First-principles data

[PBE] ZnMgO2 [Pna21, #33]: incompressibility = 121 GPa